Computed values

Compound  Symmetry  Case  Functional  Remark  Result
Al4Sb3As  No. 215  Mn interstitial (Mn_i), ordered alloy, chemical potentials referenced to the elemental phases  HSE06  a lower state may be missing; a hybrid suits this metal reservoir poorly; not checked against measurements  formation energy with the Fermi level at midgap 0.69 eV; equilibrium charge state for a mid-gap Fermi level 2 e; ΔEf(q = +2) with the Fermi energy at the VBM -0.73 eV; ΔEf(q = +1) with the Fermi energy at the VBM 0.21 eV; ΔEf(q = 0) with the Fermi energy at the VBM 1.62 eV
cristobalite-like germanium(IV) selenide  No. 122  Bi incorporated on the Se sublattice (Bi_Se), μi = μi(pure element) for every species  rev-vdW-DF2 with HSE06 band edges  not converged with the cell's size; not checked against measurements  formation energy with the Fermi level at midgap 0.95 eV; equilibrium charge state for a mid-gap Fermi level 1 e